| crystal | symmetry | functional | result |
|---|---|---|---|
| C6H20BGaO | P-1 | r²SCAN+rVV10 | electron band mass 1.00 m0 |
| cubic CrZn7 | Fm-3m | DFT (r2SCAN) | interband contribution to ε2 at 3 eV 15; interband contribution to ε2 at 5 eV 6.4 |
| triclinic AlN7O2Si5Sr | P1 | GW (G₀W₀@r²SCAN) | computed band gap 5.55 eV |
| tetragonal CuKNa4O2Se | P4/mmm | DFT (r2SCAN) | mean Bader effective charge QB of K 0.75 e; mean Bader effective charge QB of Na 0.84 e; mean Bader effective charge QB of Cu 0.28 e; mean Bader effective charge QB of O -1.40 e; mean Bader effective charge QB of Se -1.60 e |
| Pd5Cu2In | I4/mmm | DFT (r2SCAN) | interband contribution to ε2 at 3 eV 9.9; interband contribution to ε2 at 5 eV 5.5 |
| orthorhombic B4Co2La2Rh3 | Fmmm | DFT (r2SCAN) | largest spin magnetic moment in an atom-centered sphere 0.24 μB |
| Sr2Fe2O5 | Fmmm | r²SCAN+U | elastic stiffness C44 68.7 GPa; elastic stiffness C55 64.0 GPa; elastic stiffness C66 47.9 GPa |
| monoclinic CoF4Sr | P21 | r²SCAN+U | largest spin magnetic moment in an atom-centered sphere 2.62 μB; energy of the lowest competing magnetic order relative to the lowest altermagnetic order -16 meV per magnetic atom |
| tetragonal CmPdCuSi2 | I-4m2 | DFT (r2SCAN) | plasma energy 4.58 eV; root-mean-square Fermi velocity 6.27 ×10⁵ m/s; ρλ 15.4 ×10⁻¹⁶ Ω m²; ħω_p,min 4.07 eV; maximum plasma energy ħω_p 5.46 eV; ρλ product along the best axis 11.1 ×10⁻¹⁶ Ω m² |
| monoclinic Ba8CuN2 | C2/m | r²SCAN+rVV10 | partial DOS of Ba 5d states at EF per eV and Ba atom 0.58; partial DOS of Cu 3d states at EF per eV and Cu atom 0.015; partial DOS of N 2p states at EF per eV and N atom 0.14 |
| orthorhombic FeNi14Zn | Amm2 | hybrid DFT (HSE06) | computed band gap 0.00 eV |
| monoclinic Cl4F2K2Pa | C2/m | r²SCAN+rVV10 | dNN(Pa–F) 2.11 Å; dNN(K–F) 2.68 Å; dNN(Pa–Cl) 2.69 Å |
| Pu2NI3 | C2/m | r²SCAN+rVV10 shifted to the HSE06 gap | computed optical absorption onset relative to Eg 0.20 eV; direct-transition absorption onset at α = 10 × 10⁴ cm⁻¹ 1.48 eV; α_direct at λ = 589 nm 7.8 per μm; ideal solar cell efficiency η (thickness L = 0.5 μm, direct absorption) 27.3 % |
| Zr3AuC2 | P63/mmc | DFT (r2SCAN) | interband contribution to ε2 at 3 eV 16; interband contribution to ε2 at 5 eV 8.3 |
| monoclinic AsBa3I2 | C2/m | r²SCAN+rVV10 | product of resistivity and electron mean free path along the least favourable axis 40.7 ×10⁻¹⁶ Ω m² |
| TiNi3-type Pd3Th | - | DFT (r2SCAN) | interband contribution to ε2 at 0.5 eV 12; interband contribution to ε2 at 0.75 eV 13; interband contribution to ε2 at 1 eV 10; interband contribution to ε2 at 1.25 eV 9.8; interband contribution to ε2 at 1.5 eV 13; interband contribution to ε2 at 2 eV 17 |
| Sn5(BF4)F9 | P21/c | r²SCAN+rVV10 | electron mass 9° off the c-axis 2.7 m0; effective electron mass in the b direction 7.4 m0; electron mass in a direction 9° away from the perpendicular to the b–c plane 7.8 m0 |
| tetragonal As2CaMn | P4/nmm | DFT (r2SCAN) | d ln M/d ln V 0.37; inverse volume compressibility 54.4 GPa |
| monoclinic Sb2ScSe6Tl3 | C2/m | r²SCAN+rVV10 | VB1–VB2 splitting 0.42 eV |
| monoclinic C3H9Br3P2 | P21/c | hybrid DFT (HSE06) | computed band gap 3.46 eV |
| triclinic GaIn2MnO6 | P1 | hybrid DFT (HSE06) | computed band gap 2.89 eV |
| tetragonal AgCFeSc2 | P4/mmm | DFT (r2SCAN) | interband contribution to ε2 at 3 eV 8.8; interband contribution to ε2 at 5 eV 6.4 |
| FrNaPo | P4/nmm | r²SCAN+rVV10 | energy above hull (E_hull) 0.0 meV atom⁻¹; ρ 5.82 g/cm³; formation enthalpy with spin-orbit coupling -1.002 eV per atom |
| monoclinic AcMoO6Pa | Pc | DFT (r2SCAN) | number of electrons in occupied 5f states per Pa atom 1.5; mean energy of the filled protactinium 5f states measured from the valence band edge -3.68 eV; number of electrons in occupied 4d states per Mo atom 3.8; mean energy of the filled molybdenum 4d states measured from the valence band edge -3.73 eV; number of electrons in occupied 2p states per O atom 4.7; mean energy of the filled oxygen 2p states measured from the valence band edge -4.15 eV |